Computed values

Compound; Symmetry; System; Functional; Result
Nb5Ge2Sb; Fmmm; substitutional cadmium on the antimony site (Cd_Sb), 1 out of 4; HSE06; mean density of states in a window of roughly ±0.4 eV centred on EF 0.381 states/eV per atom
V2MoCr; Fm-3m; neutral antisite vanadium on the molybdenum sublattice, periodic cell with 32 atoms; PBEsol; mean density of states in a window of roughly ±0.4 eV centred on EF 1.021 states/eV per atom
V2Ni13; P-1; -; PBEsol; "mean density of states in a window of roughly ±0.4 eV centred on EF 1.317 states/eV per atom; Hill-averaged shear modulus GH 102.4 GPa; Young's modulus E in the Hill approximation 268.8 GPa; Voigt-Reuss-Hill Poisson ratio ν_VRH 0.312; polycrystalline longitudinal elastic wave velocity vl 6.430 km s⁻¹; polycrystalline transverse sound velocity 3.360 km s⁻¹"
C15 YbNi2; -; -; SCAN+rVV10; mean density of states in a window of roughly ±0.4 eV centred on EF 0.736 states/eV per atom